{"formula": "amorphous-phase In₂O₃", "case": "O atom (bonded to 3 In; 3.05 Å from the defect) at an O vacancy (charge 0; the missing O was bonded to 3 In; nearest metals In at 1.8 Å, In at 2.0 Å, In at 2.6 Å, In at 3.5 Å and In at 3.8 Å)", "xc": "r2SCAN", "remark": "not checked against measurements; a learned potential made the glass; the structure isn't a minimum in HSE06; with the core hole its sign may differ", "initial-state O 1s binding-energy shift (relative to its element's mean in the defect-free film) [eV]": 0.18, "initial-state O 1s binding-energy shift (relative to the same atom without the defect) [eV]": 0.02}
{"formula": "amorphous Ga-Zn mixed oxide with a molar Ga-to-Zn ratio of 2:1", "case": "O atom (bonded to 2 Ga and 1 Zn; 1.91 Å from the defect) at interstitial H (charge +1; as a hydroxyl; nearest metals Zn at 2.4 Å, Ga at 2.4 Å, Ga at 2.6 Å, Zn at 2.6 Å and Ga at 2.8 Å)", "xc": "r2SCAN", "remark": "not checked against measurements; a learned potential made the glass; includes a lasting rearrangement of the glass; without the cell's charged background, about 0.2 eV higher per unit of positive charge; with the core hole its sign may differ", "initial-state O 1s binding-energy shift (relative to its element's mean in the defect-free film) [eV]": 0.21, "initial-state O 1s binding-energy shift (relative to the same atom without the defect) [eV]": -0.05}